Computed values

## Hf(HBr)(NH)* dissociation into Hf(NH)* and HBr* on the Hf/N-terminated HfN(100) surface
harmonic transition-state theory on rev-vdW-DF2 results
remark: this method missed its lab check on barriers; the program warned about an electronic state; a pose with a barely broken bond is lower; a lower path, on which other bonds change too, may exist; a reactant or product has no intact minimum
log10 of the forward rate constant in s⁻¹ at 200 °C: 6.0
log10 of the forward rate constant in s⁻¹ at 300 °C: 7.1
log10 of the forward rate constant in s⁻¹ at 400 °C: 7.8

## reaction Mo((CH3)3CN)* → Mo* + (CH3)3CN* on Si-terminated hexagonal MoSi2(10-11)
harmonic transition-state theory on RPBE//rev-vdW-DF2 results
remark: the saddle has no imaginary mode on a rigid slab; the barrier may be too low, as DFT didn't follow the whole path
log10 of the forward rate constant in s⁻¹ at 200 °C: 0.8
log10 of the forward rate constant in s⁻¹ at 300 °C: 2.8
log10 of the forward rate constant in s⁻¹ at 400 °C: 4.3
log10 of the site-normalized backward rate constant in s⁻¹ at unit coverages, 300 °C: 8.6